First-principles data

the sublimation Li2(hmds)2(C4H10O)2(s) → Li2(hmds)2(C4H10O)2(g) (C4H10O has SMILES CCOCC) (molecular crystal, space group P-4n2, 2 formula units per primitive cell) was studied in rev-vdW-DF2 (remark: this method missed its lab check on differences between like compounds), where its zero-point energy change on sublimation equals -1.9 kJ/mol.